Computed values

Within r2SCAN+rVV10 on r2SCAN geometries, one impact of a neutral 35 eV Ar atom on (100)-oriented Si slab with a 2×1 reconstruction and every dimer atom singly terminated by Br (incident along the normal, aimed at a point 0.1 Å from the highest Si atom, on a line that passes 0.77 Å from Br 2.1 Å above the top and 0.10 Å from Si at the top, slab at 0 K, at the moment of the greatest force on the projectile) (remark: not checked against measurements; one trajectory, not a mean) is found to have a potential energy (relative to the slab at rest and the projectile far away) of 19.20 eV.

One impact of a neutral 25 eV H atom on bare W(110) (incident along the normal, aimed at a point 0.1 Å from the highest W atom, on a line that passes 0.10 Å from W at the top and 1.48 Å from W 2.1 Å below the top, slab at 0 K, at the moment of the greatest force on the projectile) was studied in DFT (r2SCAN) (remark: not checked against measurements; one trajectory, not a mean; leaves out the loss to the electrons, which may be larger), where its potential energy (relative to the slab at rest and the projectile far away) equals 24.71 eV.

Within RPBE on r2SCAN geometries, one impact of a neutral 6.8 eV Xe atom on pristine platinum (111) surface (incident at 45° from the normal, on a line that passes 0.70 Å from Pt at the top and 1.57 Å from Pt at the top, slab at 0 K, at the moment of the greatest force on the projectile) (remark: not checked against measurements; one trajectory, not a mean) is found to have a potential energy (relative to the slab at rest and the projectile far away) of 4.27 eV.